1. Au2Pt2ZrLu in No. 8: r²SCAN (remark: doubtful: it includes the strain energy of another functional's geometry) ΔEf -1.00 eV/atom
2. Ni2Co2MoV in No. 5: TPSS calculated bandgap 0.00 eV